6R-tantalum disulfide, neutral interstitial H (H_i), 24-atom cell / r2SCAN+rVV10 / density of states within about 0.4 eV of the Fermi level: 0.412 states/eV per atom
Pb3 S2 Se1 [C2/m, monoclinic] / PBE / shortest distance between two atoms: 2.987 Å
GeSi5N8 [I-4], Sb substituting for Si (site 2 of 2), 1 in 10 / LDA / lattice constant a: 6.548 Å / lattice constant c: 6.661 Å / mean distance from the doped site to its 4 nearest neighbours: 2.092 Å / change in volume per atom: 4.790 %
alpha-scandium / vdW-DF-C09 / calculated band gap: 0.00 eV; vs lab value: band gap = 0 eV (a metal, no gap)
Ir1 Zr2(1 0 1) surface [I4/mcm, tetragonal], 6.4 Å film / r²SCAN / work function: 3.83 eV
Ge2 N4 Sn1 [Pm, monoclinic] / PBEsol+D3(BJ) / electron effective mass: 0.19 electron masses
Au1 In1 Te2 [P3m1, trigonal] / PBEsol / density of states within about 0.2 eV of the Fermi level: 0.242 states/eV per atom / mean Fermi velocity: 3.310 10⁵ m/s / shear modulus (Hill average): 10.91 GPa / Young's modulus (Hill average): 30.44 GPa / elastic constant C11: 70.95 GPa / elastic constant C12: 52.13 GPa
anatase iridium oxide(1 1 0) surface [I41/amd, tetragonal], 8.2 Å film / r²SCAN / mean distance to the nearest neighbour: 1.923 Å / distance between the film's outermost nuclei: 7.025 Å / shortest distance between two atoms: 1.876 Å
Al1 As3 Ga2(11-20) surface [P3m1, trigonal], 4.0 Å film / r²SCAN / ionization energy: 5.62 eV
Hf1 Si8 Ta1 Ti2 [Pm, monoclinic], Mg on the Ti site (Mg_Ti) (site 2 of 2), 1 in 4 / r²SCAN / lattice constant a: 7.198 Å / lattice constant b: 3.597 Å / lattice constant c: 7.246 Å / mean distance from the doped site to its 10 nearest neighbours: 2.744 Å / change in volume per atom: 1.935 %
Hf1 Pt1 Se2 Te2 [P3m1, trigonal], neutral Hf vacancy (V_Hf), 24-atom cell / r2SCAN+rVV10 / density of states within about 0.4 eV of the Fermi level: 0.298 states/eV per atom
Nb1 O8 Sc2 Ta1 [P2, monoclinic] / SevenNet-0 (machine-learned potential) / transverse speed of sound in a polycrystal: 3.276 km/s / elastic Debye temperature: 477.6 K